First-principles data

Formula & Symmetry & System & Functional & Valence band maximum below the vacuum level [eV] \\
\hline
NaH(001) & Fm-3m & 21.6 Å thick layer & r²SCAN & 4.4 \\